Simulation summary

Q: What does PBE give for orthorhombic LiYAlSi<sub>2</sub> (space group Imm2, no. 44)?
A: The volume per atom is 19.2 Å^3/atom.

Task: estimate the HSEsol result for the (100) surface of monoclinic SnGeSi (space group C2/m, no. 12) (slab thickness 6.2 Å, H-passivated).
Answer: computed energy band gap 1.70 eV

Task: estimate the PW91 result for tetragonal In<sub>3</sub>AlSe<sub>4</sub> (space group I-42m, no. 121).
Answer: volume per atom 28.3 Å^3/atom

Q: What does BLYP give for Fe2NiPt5 (space group I4/mmm) (remark: doubtful: it includes the strain energy of another functional's geometry)?
A: The energy relative to the composition-weighted average of FeNi<sub>3</sub> and FePt<sub>3</sub> in their Pm-3m forms is -15.54 meV atom⁻¹.

Task: estimate the RPBE result for rhombohedral Ta<sub>2</sub>WCo<sub>9</sub> (space group R3m, no. 160).
Answer: computed energy band gap 0.00 eV

Q: What does PBEsol give for the O<sub>N</sub> defect (next to 3 La and 3 Y) in trigonal LaY<sub>2</sub>N<sub>3</sub> (space group P-3m1, no. 164) (substitution level 1/12)?
A: The lattice parameter a is 3.505 angstrom, the lattice constant c is 8.677 angstrom, the average bond length at the dopant site (6 nearest neighbors) is 2.531 angstrom and the volume change per atom is -0.838 %.

Task: estimate the PBEsol result for a (110) film of HfRu (about 9 Å thick, with Al for the outermost Hf).
Answer: WF 4.48 eV

Task: estimate the EAM (force field) result for cubic MoTi (space group Pm-3m, no. 221).
Answer: volume per atom 16.4 Å^3/atom